PBEsol with spin–orbit coupling run on Al2AuBa (space group Cmcm) finished: free-carrier plasma frequency = 3.8 eV, root mean square electron velocity on the Fermi surface = 0.56 ×10⁶ m/s, total DOS at the Fermi level (both spins) = 0.44 per eV per atom, EPC constant λ = 0.38, λ_tr = 0.37, λ_tr-weighted median phonon energy = 12 meV
r2SCAN run on Cu3Ni (space group Pm-3m) finished: free-carrier plasma frequency = 6.2 eV, root mean square electron velocity on the Fermi surface = 0.60 ×10⁶ m/s, logarithmic moment ω_ln of the Eliashberg function = 18 meV, Allen–Dynes root-mean-square phonon frequency ω_2 = 22 meV, λ⟨ω²⟩ = 51 meV², median phonon energy weighted by α²F(ω)/ω = 21 meV